r2SCAN meta-GGA predicts that ClFYb (P4/nmm) (absolute temperature 300 K) has a cubic anharmonic force as a percentage of the harmonic force at classical thermal displacements of 18, a four-phonon scattering as a percentage of all scattering of heat-carrying phonons of 8 and a 100 × κ_C/(κ_P + κ_C) of 4.
r2SCAN+rVV10 gives Al2Se2SrTe2 (Cccm) (absolute temperature 600 K) a cubic anharmonic force as a percentage of the harmonic force at classical thermal displacements of 26, a four-phonon scattering as a percentage of all scattering of heat-carrying phonons of 28 and a 100 × κ_C/(κ_P + κ_C) of 24.
r2SCAN meta-GGA predicts that Ba3Hf2O7 (I4/mmm) (absolute temperature 300 K) has a cubic anharmonic force as a percentage of the harmonic force at classical thermal displacements of 14, a four-phonon scattering as a percentage of all scattering of heat-carrying phonons of 16 and a 100 × κ_C/(κ_P + κ_C) of 9.
r2SCAN meta-GGA predicts that Sr3WO6 (P21/c) (at 300 K) has a cubic anharmonic force as a percentage of the harmonic force at classical thermal displacements of 16, a four-phonon scattering as a percentage of all scattering of heat-carrying phonons of 20 and a 100 × κ_C/(κ_P + κ_C) of 28.
r2SCAN meta-GGA predicts that LaO3Rh (Pnma) (absolute temperature 300 K) has a cubic anharmonic force as a percentage of the harmonic force at classical thermal displacements of 17, a four-phonon scattering as a percentage of all scattering of heat-carrying phonons of 6 and a 100 × κ_C/(κ_P + κ_C) of 6.
r2SCAN+rVV10 gives ordered Ba0.5Sr0.5Te (R-3m) (absolute temperature 300 K) a cubic anharmonic force as a percentage of the harmonic force at classical thermal displacements of 20, a four-phonon scattering as a percentage of all scattering of heat-carrying phonons of 16 and a 100 × κ_C/(κ_P + κ_C) of 1.
r2SCAN meta-GGA gives AgSb5O13 (Cmcm) (at 600 K) a cubic anharmonic force as a percentage of the harmonic force at classical thermal displacements of 19, a four-phonon scattering as a percentage of all scattering of heat-carrying phonons of 20 and a 100 × κ_C/(κ_P + κ_C) of 31.
r2SCAN+rVV10 predicts that Cl4GaK (Pnna) (absolute temperature 300 K) has a cubic anharmonic force as a percentage of the harmonic force at classical thermal displacements of 23, a four-phonon scattering as a percentage of all scattering of heat-carrying phonons of 24 and a 100 × κ_C/(κ_P + κ_C) of 45.